Computed values

We ran r²SCAN+U+rVV10 on V8Al2ScNaK2Si14O46 in P1, no. 1 and found that its volume is 17.1 A^3/atom.
When Pr2CoO4 (praseodymium cobalt oxide) in Cmce, no. 64 is calculated with r²SCAN+U (remark: 4f moments left out), the magnetic moment is 0.00 μB per atom.